DFT results

[r²SCAN+rVV10] Sn₃Ti₂ [Cmce]: atomic volume = 21 Å³ per atom
[a calculation of effective masses (r²SCAN on HSE06's structure, without spin-orbit coupling)] corundum-type Nb₂Mg₄O₉: energy separation between the CBM and the opposite-spin conduction band edge = 0.00 eV, energy of the next band above the CBM at the same k-point, relative to the CBM = 0.50 eV, minimum splitting between the top two valence bands near the VBM = 0.00 eV, mh* along the lightest direction = 2.63 m_0, effective hole mass mh* along the direction of largest mass = 7.55 m_0, abs(Ev↑ − Ev↓) = 0.00 eV
[DD-r²SCANH with spin-orbit coupling] In₃SbSe₆ [C2/m]: excess of the smallest direct bandgap over the fundamental bandgap at the DD-r2SCANH level = 0.21 eV
[HSE06+D3] CClF3 [Cmc21]: calculated Eg (direct) = 8.51 eV, ρ = 1.97 g cm⁻³, formation energy with respect to competing phases = 25 meV atom⁻¹
[r2SCAN] ThCr2Si2-type PrNi2As2 [I4/mmm]: ratio of the second-largest to the largest principal plasma energy = 0.84, solar absorption efficiency of a flat surface = 45 %, luminous transmittance in daylight (10 nm film) = 36 %, localised surface plasmon Q factor (−ε1/ε2) for 633 nm light = 0.19, reflectance R at λ = 633 nm = 56 %, absolute reflectance anisotropy between polarizations at 633 nm = 20 points
[r2SCAN] Sm4RhIn [F-43m] (remark: 4f moments left out): magnetic moment = 0.0 μB per atom
[r²SCAN+rVV10] MnMg₄S₅ [I4̄]: piezoelectric charge coefficient d33 along the direction of its maximum = 5.84 pC/N, largest e33 over all crystal orientations = 0.35 C/m², largest thin-film transverse piezoelectric coefficient e31,f = 0.32 C/m², hydrostatic piezoelectric coefficient dh = 0.0 pC/N, highest piezoelectric charge constant in shear = 10.1 pC/N
[r2SCAN] GaMn₂Ge [P2₁]: shear modulus μ = 41 GPa, Young's modulus = 105 GPa
[DD-r²SCANH with spin-orbit coupling] ScNb3O9 [P21/m]: calculated Eg = 4.6 eV
[r²SCAN with the coupling to phonons] Ni₂Nb₃Si [Fd3̄m]: Sommerfeld coefficient γ (r2SCAN, SOC-corrected where applicable) = 18.53 mJ/(mol K²)
[strained cells' stresses (r²SCAN+rVV10)] GeSe₂ (germanium diselenide) [Fdd2]: longitudinal elastic constant supplied to AMSET = 38 GPa
[r2SCAN] V₄YGd₃O₁₆ [C222]: formation energy = -3.3 eV per atom